Relaxed structures from a DFT study of an adlayer of cod on Al/Cu-terminated η2-CuAl(001) (axes b < c < a)

They can include metastable forms and reference structures, such as a clean host or a free molecule. Learned potentials proposed many of the starting structures, and made any amorphous part.

A slab (Al72C56Cu66H84), relaxed in rev-vdW-DF2 with the first 96 atoms held:
278
Lattice="12.7364 0 0 -3.9308 11.6078 0 0 0 32.5" pbc="T T F"
Al 2.988 1.012 6
Al 9.356 1.012 6
Cu 0.957 2.48 6.026
Cu 7.325 2.48 6.026
Al 1.677 4.881 6
Al 8.045 4.881 6
Cu -0.354 6.35 6.026
Cu 6.015 6.35 6.026
Al 0.367 8.75 6
Al 6.735 8.75 6
Cu -1.664 10.219 6.026
Cu 4.704 10.219 6.026
Al 0.236 0.08 6.053
Al 6.604 0.08 6.053
Al -1.074 3.949 6.053
Al 5.294 3.949 6.053
Al -2.385 7.819 6.053
Al 3.984 7.819 6.053
Cu 3.058 3.192 7.314
Cu 9.426 3.192 7.314
Cu 1.748 7.061 7.314
Cu 8.116 7.061 7.314
Cu 0.438 10.931 7.314
Cu 6.806 10.931 7.314
Cu 5.284 1.789 7.399
Cu 11.652 1.789 7.399
Cu 3.973 5.659 7.399
Cu 10.341 5.659 7.399
Cu 2.663 9.528 7.399
Cu 9.031 9.528 7.399
Al 0.909 2.464 8.638
Al 7.277 2.464 8.638
Al -0.401 6.334 8.638
Al 5.967 6.334 8.638
Al -1.711 10.203 8.638
Al 4.657 10.203 8.638
Al 3.487 1.181 8.86
Al 9.855 1.181 8.86
Al 2.177 5.05 8.86
Al 8.545 5.05 8.86
Al 0.866 8.919 8.86
Al 7.235 8.919 8.86
Al 4.754 3.767 9.083
Al 11.123 3.767 9.083
Al 3.444 7.636 9.083
Al 9.812 7.636 9.083
Al 2.134 11.505 9.083
Al 8.502 11.505 9.083
Cu 1.69 0.572 10.321
Cu 8.059 0.572 10.321
Cu 0.38 4.442 10.321
Cu 6.748 4.442 10.321
Cu -0.93 8.311 10.321
Cu 5.438 8.311 10.321
Cu 2.605 3.039 10.406
Cu 8.974 3.039 10.406
Cu 1.295 6.908 10.406
Cu 7.663 6.908 10.406
Cu -0.015 10.777 10.406
Cu 6.353 10.777 10.406
Al 3.986 1.35 11.72
Al 10.354 1.35 11.72
Al 0.37 2.282 11.668
Al 6.738 2.282 11.668
Cu 4.707 3.75 11.694
Cu 11.075 3.75 11.694
Al 2.676 5.219 11.72
Al 9.044 5.219 11.72
Al -0.941 6.151 11.668
Al 5.427 6.151 11.668
Cu 3.397 7.62 11.694
Cu 9.765 7.62 11.694
Al 1.366 9.088 11.72
Al 7.734 9.088 11.72
Al -2.251 10.02 11.668
Al 4.117 10.02 11.668
Cu 2.086 11.489 11.694
Cu 8.455 11.489 11.694
Cu 1.75 0.593 12.982
Cu 8.119 0.593 12.982
Cu 0.44 4.462 12.982
Cu 6.808 4.462 12.982
Cu -0.87 8.331 12.982
Cu 5.498 8.331 12.982
Cu 2.666 3.059 13.067
Cu 9.034 3.059 13.067
Cu 1.355 6.928 13.067
Cu 7.723 6.928 13.067
Cu 0.045 10.798 13.067
Cu 6.413 10.798 13.067
Al 4.659 3.734 14.305
Al 11.028 3.734 14.305
Al 3.349 7.604 14.305
Al 9.717 7.604 14.305
Al 2.039 11.473 14.305
Al 8.407 11.473 14.305
Al 7.207 2.399 14.527
Al -1.771 10.191 14.546
Al 0.938 2.5 14.643
Al -0.387 6.339 14.607
Al 5.938 6.361 14.6
Al 4.639 10.179 14.588
Al 9.801 1.192 14.715
Al 2.158 5.046 14.697
Al 8.538 5.038 14.676
Al 7.205 8.92 14.732
Al 3.44 1.165 14.821
Al 0.842 8.899 14.814
Cu 11.799 1.851 16.004
Cu -0.06 4.323 16.049
Cu 6.363 4.295 15.963
Cu 4.121 5.689 16.018
Cu 10.506 5.718 16
Cu 1.234 0.461 16.052
Cu 5.409 1.933 16.119
Cu -1.313 8.14 16.088
Cu 2.882 9.534 16.09
Cu 9.234 9.501 16.071
Cu 7.579 0.371 16.204
Cu 5.007 8.138 16.2
Al 1.265 11.24 17.018
Cu 8.508 4.915 17.107
Al 7.75 11.204 17.067
Cu 9.729 1.119 17.173
Al 7.76 2.616 17.241
Cu 1.989 5.017 17.161
Cu 7.157 8.762 17.216
Al -1.341 10.3 17.35
Cu 3.244 1.328 17.361
Cu 0.84 8.775 17.371
Al 10.639 3.567 17.508
Al 6.442 6.346 17.456
Al 2.898 7.328 17.548
Al 5.105 10.309 17.496
Al 9.252 7.337 17.618
Al 1.064 2.7 17.676
Al 4.169 3.722 17.693
Al -0.305 6.323 17.68
H 6.195 3.509 19.071
H -3.857 11.586 19.134
C 5.836 5.618 19.237
H -0.998 8.001 19.152
C -1.804 10.917 19.19
C 2.739 0.688 19.277
C 5.335 4.179 19.333
H 4.983 6.312 19.332
C 11.413 3.46 19.393
C -1.254 6.95 19.42
C 1.621 8.224 19.375
C 0.047 2.779 19.478
C 9.961 6.953 19.499
H 0.87 7.452 19.468
C 2.939 7.541 19.545
H 9.079 9.88 19.502
H 2.005 1.413 19.643
H 9.689 2.148 19.65
H 9.585 5.919 19.646
H -0.107 1.711 19.677
H -1.188 4.512 19.678
C -3.217 10.862 19.694
H 3.765 8.22 19.808
H -1.221 10.218 19.81
H 0.699 11.523 19.828
H 4.565 1.639 19.948
H 1.825 10.267 19.891
H 10.049 0.101 19.968
H 7.386 6.903 19.976
C 3.979 0.734 20.136
C 5.545 10.789 20.113
H 2.032 3.357 20.217
H 3.609 5.608 20.207
C 10.302 2.838 20.27
H 1.911 5.812 20.254
C 6.85 6.008 20.319
C 1.31 9.38 20.286
H 7.28 9.511 20.272
H 0.236 9.593 20.266
H 7.622 5.223 20.407
H 8.565 8.352 20.354
C 4.23 10.859 20.415
C 0.972 3.431 20.532
H 0.753 4.504 20.479
C 2.845 6.337 20.477
H 7.91 1.366 20.598
H 9.593 3.624 20.595
H 5.736 8.692 20.59
H 3.746 9.903 20.585
C 9.488 7.857 20.671
C 6.286 9.637 20.714
H 6.411 0.445 20.793
H 4.11 3.1 20.815
C 4.943 3.811 20.787
H 0.403 6.533 20.795
C -0.659 6.765 20.826
H -2.511 8.661 20.793
C 7.488 0.433 20.995
H 6.996 3.126 21.012
H 11.517 1.288 21.105
H 0.755 0.743 21.219
C -3.277 11.262 21.19
H 4.548 4.684 21.304
H -0.699 7.754 21.308
H 10.519 5.34 21.41
C 10.763 1.995 21.474
C 6.104 3.265 21.65
H 5.164 6.452 21.579
H 8.469 11.033 21.593
C 3.702 0.654 21.665
C 6.244 6.351 21.708
H 9.906 1.383 21.769
C -1.279 5.76 21.808
H 2.848 9.098 21.771
C 1.766 9.263 21.767
H 3.193 1.59 21.948
H -0.611 4.914 21.933
H 5.846 2.262 22.006
C 1.001 3.04 22.043
H 8.71 6.284 21.956
C 2.956 6.591 22.014
H 6.569 7.353 22
C 9.126 7.295 22.089
C -2.239 10.676 22.101
H 4.677 0.702 22.175
H 1.439 2.038 22.155
H 3.722 7.369 22.17
C 6.396 10.009 22.236
H 1.604 10.259 22.207
C -0.973 11.091 22.271
H 6.702 11.064 22.305
H 1.761 3.709 22.489
H 3.353 5.675 22.485
H 8.295 7.91 22.454
C 7.734 0.38 22.562
C 11.274 2.67 22.705
C 1.184 8.224 22.665
H 7.208 9.425 22.697
H -2.55 9.823 22.711
H 8.555 1.068 22.81
C 6.48 4.097 22.842
C 1.731 7.008 22.772
C -0.215 3.095 22.934
C 6.531 5.434 22.864
C 5.142 9.815 23.047
H -0.397 10.535 23.016
H 6.846 0.803 23.057
C -1.56 6.405 23.124
C 10.117 7.211 23.214
H 0.282 8.461 23.235
C 4.089 10.635 23.195
H 1.271 6.263 23.43
H 10.539 2.844 23.501
H 5.097 8.873 23.608
H 6.742 3.554 23.756
H 6.811 5.919 23.806
H -0.033 3.551 23.913
H 3.307 10.277 23.872
H -0.878 6.261 23.967
H 9.894 7.753 24.14
H 10.182 0.734 25.014
H 8.091 2.035 25.068
H 8.187 4.204 25.435
C 8.961 2.328 25.671
H 10.355 5.274 25.817
H 0.118 1.605 25.898
C 9.015 3.652 25.9
C 9.793 1.112 25.982
H 9.096 0.323 26.32
H 0.216 3.975 26.348
C -0.661 2.07 26.511
C 9.928 4.621 26.603
C -0.611 3.383 26.755
C 10.958 1.187 26.978
H 11.335 0.162 27.125
H 9.281 5.292 27.198
C 11.064 4.125 27.508
H 10.573 1.524 27.954
H -1.23 5.005 28.003
H 10.638 3.496 28.307

A slab (Al72C56Cu66H84), relaxed in rev-vdW-DF2 with the first 96 atoms held:
278
Lattice="12.7364 0 0 -3.9308 11.6078 0 0 0 32.5" pbc="T T F"
Al 2.988 1.012 6
Al 9.356 1.012 6
Cu 0.957 2.48 6.026
Cu 7.325 2.48 6.026
Al 1.677 4.881 6
Al 8.045 4.881 6
Cu -0.354 6.35 6.026
Cu 6.015 6.35 6.026
Al 0.367 8.75 6
Al 6.735 8.75 6
Cu -1.664 10.219 6.026
Cu 4.704 10.219 6.026
Al 0.236 0.08 6.053
Al 6.604 0.08 6.053
Al -1.074 3.949 6.053
Al 5.294 3.949 6.053
Al -2.385 7.819 6.053
Al 3.984 7.819 6.053
Cu 3.058 3.192 7.314
Cu 9.426 3.192 7.314
Cu 1.748 7.061 7.314
Cu 8.116 7.061 7.314
Cu 0.438 10.931 7.314
Cu 6.806 10.931 7.314
Cu 5.284 1.789 7.399
Cu 11.652 1.789 7.399
Cu 3.973 5.659 7.399
Cu 10.341 5.659 7.399
Cu 2.663 9.528 7.399
Cu 9.031 9.528 7.399
Al 0.909 2.464 8.638
Al 7.277 2.464 8.638
Al -0.401 6.334 8.638
Al 5.967 6.334 8.638
Al -1.711 10.203 8.638
Al 4.657 10.203 8.638
Al 3.487 1.181 8.86
Al 9.855 1.181 8.86
Al 2.177 5.05 8.86
Al 8.545 5.05 8.86
Al 0.866 8.919 8.86
Al 7.235 8.919 8.86
Al 4.754 3.767 9.083
Al 11.123 3.767 9.083
Al 3.444 7.636 9.083
Al 9.812 7.636 9.083
Al 2.134 11.505 9.083
Al 8.502 11.505 9.083
Cu 1.69 0.572 10.321
Cu 8.059 0.572 10.321
Cu 0.38 4.442 10.321
Cu 6.748 4.442 10.321
Cu -0.93 8.311 10.321
Cu 5.438 8.311 10.321
Cu 2.605 3.039 10.406
Cu 8.974 3.039 10.406
Cu 1.295 6.908 10.406
Cu 7.663 6.908 10.406
Cu -0.015 10.777 10.406
Cu 6.353 10.777 10.406
Al 3.986 1.35 11.72
Al 10.354 1.35 11.72
Al 0.37 2.282 11.668
Al 6.738 2.282 11.668
Cu 4.707 3.75 11.694
Cu 11.075 3.75 11.694
Al 2.676 5.219 11.72
Al 9.044 5.219 11.72
Al -0.941 6.151 11.668
Al 5.427 6.151 11.668
Cu 3.397 7.62 11.694
Cu 9.765 7.62 11.694
Al 1.366 9.088 11.72
Al 7.734 9.088 11.72
Al -2.251 10.02 11.668
Al 4.117 10.02 11.668
Cu 2.086 11.489 11.694
Cu 8.455 11.489 11.694
Cu 1.75 0.593 12.982
Cu 8.119 0.593 12.982
Cu 0.44 4.462 12.982
Cu 6.808 4.462 12.982
Cu -0.87 8.331 12.982
Cu 5.498 8.331 12.982
Cu 2.666 3.059 13.067
Cu 9.034 3.059 13.067
Cu 1.355 6.928 13.067
Cu 7.723 6.928 13.067
Cu 0.045 10.798 13.067
Cu 6.413 10.798 13.067
Al 4.659 3.734 14.305
Al 11.028 3.734 14.305
Al 3.349 7.604 14.305
Al 9.717 7.604 14.305
Al 2.039 11.473 14.305
Al 8.407 11.473 14.305
Al 7.177 2.426 14.505
Al 4.606 10.156 14.507
Al -0.417 6.323 14.571
Al 5.971 6.351 14.63
Al -1.751 10.224 14.597
Al 9.791 1.182 14.728
Al 0.94 2.494 14.654
Al 2.157 5.046 14.702
Al 8.538 5.018 14.684
Al 3.418 1.197 14.834
Al 0.832 8.879 14.778
Al 7.197 8.938 14.787
Cu 11.793 1.827 15.972
Cu 6.331 4.318 16.035
Cu 4.108 5.726 16.026
Cu 10.511 5.721 15.999
Cu 2.86 9.528 15.973
Cu 7.592 0.388 16.116
Cu 1.222 0.458 16.123
Cu 5.401 1.953 16.122
Cu -0.067 4.319 16.064
Cu -1.304 8.189 16.068
Cu 9.261 9.482 16.146
Cu 5.012 8.079 16.198
Al 1.129 11.272 16.931
Cu 8.45 5.025 17.121
Al 7.83 11.203 17.147
Cu 9.729 1.075 17.202
Al 7.794 2.654 17.173
Cu 1.978 5.004 17.164
Al 5.237 10.277 17.194
Cu 7.231 8.621 17.281
Cu 0.817 8.903 17.334
Cu 3.23 1.294 17.42
Al 10.56 3.547 17.385
Al -0.083 6.49 17.51
Al 4.132 3.716 17.574
Al 2.821 7.343 17.642
Al -1.455 10.328 17.566
Al 6.321 6.277 17.693
Al 0.946 2.663 17.766
Al 9.471 7.289 17.75
H 2.563 11.171 18.317
H 4.073 8.922 19.018
C 1.948 9.257 19.153
C 11.281 3.449 19.265
C 2.155 10.753 19.279
C 2.792 0.666 19.394
H 12.096 1.461 19.368
C 4.753 4.338 19.417
H -1.086 4.475 19.394
C -0.81 6.94 19.392
C 3.164 8.389 19.367
H 1.884 1.272 19.477
H 9.478 1.35 19.458
C -0.277 2.506 19.476
C 5.695 5.539 19.503
H -0.638 8.029 19.471
C -1.612 10.839 19.51
H 1.185 11.22 19.478
H 10.135 5.695 19.566
C 10.42 6.758 19.551
H 5.331 3.442 19.72
H 9.194 3.83 19.723
H 0.581 5.277 19.794
H 5.109 6.417 19.82
H 1.125 8.925 19.807
H 9.177 9.917 19.921
H 4.212 10.981 19.864
H 7.141 0.814 20.021
H 4.829 1.29 19.98
H 2.744 3.766 20.033
H -0.837 10.202 19.98
H 7.813 5.591 20.13
H 0.41 0.036 20.165
C 10.05 3.296 20.185
H 3.076 5.454 20.215
C 0.278 6.239 20.249
H 1.181 6.863 20.163
C 3.226 11.338 20.225
C 3.539 4.465 20.344
C -2.922 10.733 20.306
C 3.813 1.212 20.395
C 9.569 1.879 20.442
C 6.824 5.311 20.537
H 3.519 2.24 20.592
H 8.668 7.525 20.564
H 6.904 4.228 20.74
C 9.76 7.481 20.728
H -2.63 8.51 20.69
H 8.529 1.937 20.811
C 0.393 2.665 20.849
C 3.398 7.965 20.821
H 0.853 3.66 20.921
H 3.852 6.973 20.879
H 1.218 1.95 20.965
H 5.113 9.291 20.972
H 10.2 3.819 21.143
C 10.305 0.985 21.386
H 2.434 7.881 21.351
H 9.826 0.009 21.532
H 6.813 7.157 21.641
C 4.317 8.904 21.64
H 0.137 11.012 21.613
C 0.029 5.939 21.738
C 3.111 11.099 21.694
C 3.905 0.488 21.76
C 3.842 4.189 21.842
H -0.807 5.226 21.799
C -2.701 10.492 21.828
H 4.569 3.36 21.884
C 6.685 6.076 21.86
H -1.901 9.741 21.92
C 11.398 1.238 22.118
C -0.5 2.483 22.11
H 0.922 5.413 22.122
H 10.022 5.867 22.184
C 9.999 6.972 22.183
H 9.125 10.02 22.235
H 6.577 0.273 22.294
H 4.807 0.87 22.256
H -1.134 3.367 22.252
H 2.919 3.791 22.299
C 3.601 10.026 22.322
H 4.822 8.297 22.403
H 7.556 5.82 22.49
H 6.525 2.759 22.63
H 8.758 3.648 22.578
C -0.264 7.11 22.613
C 1.6 0.048 22.701
C 2.751 0.729 22.679
C 4.332 5.295 22.738
H 11.723 0.432 22.781
C 5.484 5.982 22.756
H 9.121 7.262 22.784
C -1.511 7.541 22.84
H 0.18 2.47 22.979
H 0.578 7.615 23.099
H 6.899 9.737 23.256
H 2.867 1.556 23.389
H 3.485 9.957 23.408
H 0.865 0.348 23.451
C 7.135 2.728 23.54
C 8.374 3.225 23.511
H -1.658 8.381 23.525
H 3.649 5.532 23.563
H 5.59 6.66 23.612
C 6.73 9.595 24.337
H 10.316 3.241 24.411
H 5.742 1.432 24.533
H 6.368 8.566 24.501
H 8.867 9.186 24.632
H 9.96 0.042 24.675
C 9.258 3.323 24.714
C 6.491 2.203 24.786
H 9.369 5.479 24.775
H 4.944 3.693 24.959
C 5.821 10.607 24.953
H 8.382 10.851 24.986
C 8.082 9.795 25.111
H 7.236 1.708 25.429
H 9.064 2.491 25.411
C 9.08 4.654 25.456
C 5.771 3.301 25.583
C 6.505 4.512 26.101
C 7.747 5.027 26.052
C 5.212 10.357 26.119
H 9.826 4.703 26.272
H 5.271 2.83 26.45
H 5.053 9.313 26.411
H 7.833 5.985 26.583
C 8.006 9.445 26.58
H 5.805 5.144 26.664
H 11.165 0.515 26.773
H 8.414 8.46 26.835
H 8.801 0.747 26.951
C 5.262 11.365 27.237
C 7.478 10.149 27.6
C 6.788 11.498 27.564
H 4.7 11.027 28.119
H 10.866 0.417 28.521
H 7.508 9.669 28.585

A slab (Al72C56Cu66H84), relaxed in rev-vdW-DF2 with the first 96 atoms held:
278
Lattice="12.7364 0 0 -3.9308 11.6078 0 0 0 32.5" pbc="T T F"
Al 2.988 1.012 6
Al 9.356 1.012 6
Cu 0.957 2.48 6.026
Cu 7.325 2.48 6.026
Al 1.677 4.881 6
Al 8.045 4.881 6
Cu -0.354 6.35 6.026
Cu 6.015 6.35 6.026
Al 0.367 8.75 6
Al 6.735 8.75 6
Cu -1.664 10.219 6.026
Cu 4.704 10.219 6.026
Al 0.236 0.08 6.053
Al 6.604 0.08 6.053
Al -1.074 3.949 6.053
Al 5.294 3.949 6.053
Al -2.385 7.819 6.053
Al 3.984 7.819 6.053
Cu 3.058 3.192 7.314
Cu 9.426 3.192 7.314
Cu 1.748 7.061 7.314
Cu 8.116 7.061 7.314
Cu 0.438 10.931 7.314
Cu 6.806 10.931 7.314
Cu 5.284 1.789 7.399
Cu 11.652 1.789 7.399
Cu 3.973 5.659 7.399
Cu 10.341 5.659 7.399
Cu 2.663 9.528 7.399
Cu 9.031 9.528 7.399
Al 0.909 2.464 8.638
Al 7.277 2.464 8.638
Al -0.401 6.334 8.638
Al 5.967 6.334 8.638
Al -1.711 10.203 8.638
Al 4.657 10.203 8.638
Al 3.487 1.181 8.86
Al 9.855 1.181 8.86
Al 2.177 5.05 8.86
Al 8.545 5.05 8.86
Al 0.866 8.919 8.86
Al 7.235 8.919 8.86
Al 4.754 3.767 9.083
Al 11.123 3.767 9.083
Al 3.444 7.636 9.083
Al 9.812 7.636 9.083
Al 2.134 11.505 9.083
Al 8.502 11.505 9.083
Cu 1.69 0.572 10.321
Cu 8.059 0.572 10.321
Cu 0.38 4.442 10.321
Cu 6.748 4.442 10.321
Cu -0.93 8.311 10.321
Cu 5.438 8.311 10.321
Cu 2.605 3.039 10.406
Cu 8.974 3.039 10.406
Cu 1.295 6.908 10.406
Cu 7.663 6.908 10.406
Cu -0.015 10.777 10.406
Cu 6.353 10.777 10.406
Al 3.986 1.35 11.72
Al 10.354 1.35 11.72
Al 0.37 2.282 11.668
Al 6.738 2.282 11.668
Cu 4.707 3.75 11.694
Cu 11.075 3.75 11.694
Al 2.676 5.219 11.72
Al 9.044 5.219 11.72
Al -0.941 6.151 11.668
Al 5.427 6.151 11.668
Cu 3.397 7.62 11.694
Cu 9.765 7.62 11.694
Al 1.366 9.088 11.72
Al 7.734 9.088 11.72
Al -2.251 10.02 11.668
Al 4.117 10.02 11.668
Cu 2.086 11.489 11.694
Cu 8.455 11.489 11.694
Cu 1.75 0.593 12.982
Cu 8.119 0.593 12.982
Cu 0.44 4.462 12.982
Cu 6.808 4.462 12.982
Cu -0.87 8.331 12.982
Cu 5.498 8.331 12.982
Cu 2.666 3.059 13.067
Cu 9.034 3.059 13.067
Cu 1.355 6.928 13.067
Cu 7.723 6.928 13.067
Cu 0.045 10.798 13.067
Cu 6.413 10.798 13.067
Al 4.659 3.734 14.305
Al 11.028 3.734 14.305
Al 3.349 7.604 14.305
Al 9.717 7.604 14.305
Al 2.039 11.473 14.305
Al 8.407 11.473 14.305
Al 0.917 2.467 14.615
Al 2.168 5.032 14.65
Al -0.435 6.31 14.566
Al 5.985 6.322 14.633
Al -1.788 10.204 14.591
Al 4.637 10.207 14.572
Al 9.824 1.189 14.655
Al 7.251 2.471 14.661
Al 8.496 5.043 14.71
Al 0.805 8.886 14.749
Al 3.421 1.186 14.918
Al 7.162 8.862 14.919
Cu 2.797 9.629 15.93
Cu 11.793 1.841 15.968
Cu -0.087 4.289 16.029
Cu 10.476 5.649 15.968
Cu 4.126 5.716 15.993
Cu 1.248 0.467 16.149
Cu -1.392 8.099 16.096
Cu 9.204 9.455 16.141
Cu 7.498 0.452 16.212
Cu 5.383 1.995 16.208
Cu 6.286 4.323 16.195
Cu 5.026 8.117 16.159
Al 2.571 7.351 16.896
Al 7.647 11.176 16.959
Al 1.199 11.287 16.99
Cu 9.654 1.146 17.063
Cu 1.951 5.03 17.06
Cu 8.441 4.824 17.156
Cu 0.657 8.85 17.243
Al 4.962 10.298 17.422
Al 10.594 3.529 17.487
Al -1.46 10.257 17.502
Cu 3.323 1.239 17.613
Al 1.216 2.772 17.621
Al -0.391 6.271 17.623
Al 9.244 7.196 17.595
Al 4.146 3.839 17.665
Cu 7.121 8.829 17.665
Al 7.607 2.532 17.767
Al 6.368 6.386 17.847
H 2.983 8.874 18.722
C 2.103 8.232 18.831
H 10.689 1.141 18.975
H -0.007 1.532 19.052
H 3.226 6.424 19.114
C 0.962 8.989 19.223
H 1.994 10.834 19.217
C 0.121 2.603 19.335
C 11.429 3.103 19.309
H 1.786 1.096 19.393
H 9.71 5.42 19.418
C 10.034 6.471 19.424
C 4.916 10.017 19.41
C -1.862 10.638 19.417
C 4.735 4.655 19.503
C -1.212 6.641 19.503
H -1.131 7.738 19.511
H 8.899 9.764 19.465
C 2.615 0.422 19.566
H 1.559 6.276 19.565
C 2.405 6.968 19.595
C 6.372 9.755 19.602
H 6.957 10.68 19.569
H 5.543 3.939 19.663
H 7.539 4.672 19.692
C 5.454 5.986 19.681
H 4.792 6.861 19.677
H 4.385 9.094 19.669
H -3.821 11.483 19.695
H 3.435 11.489 19.721
H 8.979 0.428 19.765
C 10.605 1.919 19.774
H 5.175 2.22 19.81
H 9.552 2.172 19.81
H 0.193 8.442 19.756
C 1.235 10.301 19.826
H 0.355 10.915 19.815
C 7.359 2.492 19.912
H 11.286 3.963 19.978
H 2.637 4.643 19.97
H 8.259 7.378 20.019
H -1.257 9.896 19.961
C -3.275 10.568 19.965
C 4.413 11.237 20.142
H 3.493 3.167 20.169
C 7.846 3.789 20.252
H 9.691 8.34 20.274
H 6.109 0.888 20.412
H 8.065 1.798 20.363
C 3.562 4.238 20.405
C 9.282 7.34 20.419
C 6.026 1.976 20.455
H -0.006 5.112 20.466
H 1.808 3.006 20.576
H 4.397 0.788 20.704
C 0.83 2.563 20.717
C -0.422 6.099 20.713
H 0.432 6.763 20.82
H 5.922 8.122 20.806
H 7.605 8.55 20.824
C 3.331 0.793 20.863
H 12.106 0.922 20.923
H 1.035 1.516 20.947
H 7.22 6.35 20.917
C 6.61 8.959 20.86
C 6.218 5.945 21.035
C 2.835 7.317 21.043
H 3.592 8.114 20.973
H 10.538 0.255 21.086
C 11.066 1.202 21.052
H 3.084 1.823 21.114
H 2.871 9.865 21.065
H 9.471 4.783 21.177
H 6.384 4.884 21.237
C 1.818 10.1 21.231
H 9.463 3.049 21.389
C 8.819 3.928 21.352
H 3.356 6.447 21.438
C -3.286 10.287 21.491
H -2.432 9.613 21.651
H 8.576 9.691 21.713
C 4.334 11.451 21.694
H 7.433 0.531 21.836
H 1.778 11.046 21.783
C 5.748 2.451 21.9
H 5.696 3.541 21.877
H -0.757 10.498 21.911
H 9.126 0.428 22.013
H 0.505 4.237 22.038
C 3.289 4.3 21.971
C 9.145 7.147 21.97
C 1.797 7.755 22.029
C 0.38 3.156 22.059
H 2.363 4.888 22.09
C 1.305 8.999 22.101
H 4.745 2.122 22.189
H 2.957 3.282 22.213
H 10.922 5.285 22.19
C -0.978 5.997 22.155
H 9.06 6.093 22.225
H 4.958 7.346 22.18
C -0.789 11.569 22.161
C 10.941 1.928 22.35
H 8.179 7.575 22.25
C 6.486 9.589 22.302
H 6.814 10.635 22.288
C 5.668 6.535 22.361
C -3.201 11.336 22.552
H -0.18 5.526 22.746
C 4.184 10.366 22.713
H 4.017 0.16 22.803
C -0.887 2.815 22.758
H 1.172 2.837 22.765
C 8.263 4.029 22.822
H 1.463 7.009 22.756
C 1.897 0.264 22.919
H 7.505 4.82 22.893
H 6.51 7.022 22.869
C -1.331 7.23 22.919
C -2.555 7.748 22.865
H 7.224 9.074 22.938
H 0.571 9.241 22.87
H 10.081 1.724 22.995
C 6.668 2.07 23.025
C 5.171 9.52 23.003
H 8.626 11.604 23.096
C 4.126 4.676 23.162
H 3.258 10.315 23.292
C 7.735 2.763 23.438
H 9.122 4.37 23.424
C 5.069 5.597 23.358
H -2.828 8.591 23.506
H 6.399 1.174 23.598
H -0.59 7.643 23.606
H -1.024 3.309 23.728
H 1.951 0.967 23.757
H 5.038 8.789 23.805
H 3.828 4.105 24.052
H 8.279 2.388 24.311
H 5.449 5.69 24.382
